Calculated properties

When As at the Se position (site 4 of 5) in Hf4S2Se5Te in Pm (substituted fraction x = 1/20) is calculated with r2SCAN+D3(BJ), the length of lattice vector a is 6.479 Å, the lattice constant b is 3.733 Å, the cell length c is 12.53 Å, the ⟨d⟩ from the doped site to its 3 NNs is 2.639 Å and the ΔV/V (per-atom volumes) is -0.979 %.
When Ag at the Al position in MoSi2-type Au2Al in I4/mmm (substituted fraction x = 1/9) is calculated with PBEsol, the substitution energy E_sub is 1.20 eV.
We ran WC on a (001) surface slab of WCr2 (around 13 Å in thickness) (remark: doubtful) and found that its DOS within ~0.2 eV of EF is 0.791 states/eV per atom, its electron spin polarization in an energy window around EF is 14.87 % and its highest spin magnetic moment among all atomic sites is 2.507 Bohr magnetons.
When Li substituting for Pd (4-fold site) in La2Pd3CuAl4 in P-4m2 (1 in 12) is calculated with r2SCAN, the substitution energy E_sub is 1.74 eV.
When N substituting for C (site 2 of 2) in TiMoC in R3m (1 in 8) is calculated with MS-PBEl, the DOS within ~0.4 eV of EF is 0.683 states/eV per atom.
We ran HISS on Ti at the Zr position (site 2 of 2) in ScHfZr2 in Pnma (substituted fraction x = 1/16) and found that its DOS within ~0.4 eV of EF is 0.583 states/eV per atom.
When the (010) surface of Ga2V2O7 in C2/m (4.3 Å film) is calculated with HISS, the net magnetic moment μ is 0.18 μB per atom.
We ran EAM (force field) on ZrPtPd2 in P4/mmm and found that its average volume per atom is 17.2 Å³/atom.